Calculated properties

rev-vdW-DF2 run on N abstraction from N2O* to give NO* and N* on Ru(0001) bearing 1.3 PhEt per nm², 1.59 nm² cell, PhEt: ethylbenzene (remark: not checked against measurements) finished: reaction energy with each species adsorbed separately = -2.06 eV
rev-vdW-DF2 run on AlH3Cl* dissociation to AlH2Cl* + H* at the (111) surface of iridium (remark: this method puts whole depositions too far uphill; a bond is so stretched that an adsorbate may be little more than its pieces) finished: reaction energy with each species adsorbed separately = 0.02 eV
optB88-vdW//r²SCAN+rVV10 run on clean W(110), reaction Hf(NMe2)4 → Hf(NMe2)3* + NMe2* (Hf(NMe2)4 = tetrakis(dimethylamido)hafnium) at a full inhibitor layer of bis(dimethylamino)dimethylsilane (bound by SiMe2(NMe2)2 → SiC4H12N* + C2H6N*; 1.3 per nm²), 1.48 nm² surface unit cell (remark: not checked against measurements; the inhibitors move aside, over an unknown barrier) finished: reaction energy before product desorption, relative to the separated reactants = 0.92 eV
optB88-vdW//rev-vdW-DF2 run on splitting of Ir(CH2CHCH2)(CO)* into Ir(CH2CHCH2)* + CO* on the mixed aluminum/iridium-terminated IrAl(110) surface (remark: this method puts whole depositions too far uphill) finished: reaction energy with each species adsorbed separately = 0.00 eV
rev-vdW-DF2 on r²SCAN+rVV10 geometries run on amorphous SiO2 network averaging 1/6 OH group per Si atom (model stoichiometry Si36O75H6), reaction Si-O + HF → Si-F + H-O of one molecule with one Si-O bond, for cleavage of one 1.61 Å bond selected for a low transition-state energy, where the attacked Si has 4 O neighbors and the departing O has 2 Si neighbors, with an Si–O–Si angle of 130° (remark: the same calculation in r2SCAN+rVV10 missed its lab check on reaction energies; the glass is a bond-switching model; the attacked bond doesn't fully break) finished: energy of reaction from the separated gas molecule and glass, negative when energetically favored = 0.23 eV
HSE06-D3(BJ)//r²SCAN+rVV10 with a CCSD(T) cluster correction run on Si(111) covered by 1 ML H (one per top Si atom), etch step (*Si)SiCl3 → *SiCl + SiCl2(g) (SiCl2 leaving; once the site has reacted with 2 HCl), surface unit cell of 1.15 nm² (remark: r2SCAN+rVV10 missed its lab check on desorption) finished: ΔE to the separated products = 1.74 eV, E_des of the gaseous product = 0.34 eV
optB88-vdW//rev-vdW-DF2 run on decomposition of adsorbed SiH3Cl to adsorbed SiH3 and adsorbed Cl on silicon-terminated TiSi(210) (indexed with b < c < a) (remark: not checked against measurements) finished: reaction energy with each species adsorbed separately = -0.27 eV
ωB97M-V//r²SCAN+rVV10 run on amorphous Si3N4 surface with 4.3 NH2 nm⁻² and 4.3 NH nm⁻², reaction BuCCH → C6H9* + H* (by C-H scission, opening one of the surface's Si-N bonds; BuCCH = 1-hexyne), 1.16 nm² surface unit cell (remark: not checked against measurements; its edge-sharing tetrahedra may be unusually reactive; one patch of a glass that a learned potential made; the slab has a lower form) finished: reaction energy before product desorption, relative to the separated reactants = -0.50 eV